When antimony on the tantalum site (Sb<sub>Ta</sub>) in TaNbSi<sub>3</sub>C<sub>5</sub> [P3m1] (1 in 4) is calculated with r²SCAN, the lattice parameter along the a axis is 3.191 Å, the unit-cell edge length c is 13.60 Å, the average of the 4 shortest interatomic distances from the doping site is 2.084 Å and the change in cell volume per atom is 0.573 %.